Calculated properties

At the DFT (r2SCAN) level, Hf$_{5}$Ga$_{3}$ (P6$_{3}$/mcm, No. 193) (partner: Ag(111), face: (0 0 1)) shows a W$_{adh}$ with Ag(111) (DFT, r²SCAN) of 2.31 J m-2 and an adhesion-to-cohesion ratio for contact with silver (111) at the r²SCAN level of 1.28.